Computed values

bare Co(0001), ordered monolayer of the phosphonic acid C12H27O3P (R-PO(OH)2 → RPO3H* + ½ H2, R = dodecyl)
functional: optB88-vdW on rev-vdW-DF2 geometries
remark: this kind of calculation missed its lab check
SAM packing density with the lowest energy per adsorbate (3.17 vs 3.81 vs 4.76): 4.76 molecules/nm²